Computed values

crystal  system  method  electric dipole moment [D]
gaseous AsCl2(hmds)  name: (bis(trimethylsilyl)amino)dichloroarsine  ωB97M-V without VV10//ωB97X-D3(BJ)  3.34